First-principles data

| Compound | Case | Method | Intrinsic atomic orbital charge on As [e] | Mean intrinsic atomic orbital charge per oxalate ligand [e] | Mean intrinsic atomic orbital charge per hydroxide ligand [e] | Intrinsic atomic orbital charge on the most positive H [e] |
|---|---|---|---|---|---|---|
| [As(C2O4)2(OH)2]⁻ in aqueous solution | octahedral, singlet, ligand bound by 4 carboxyl O; ligand, in any protonation state: oxalate | ωB97M-V/SMD//B3LYP-D4 with no outer waters | 2.12 | -1.15 | -0.41 | 0.425 |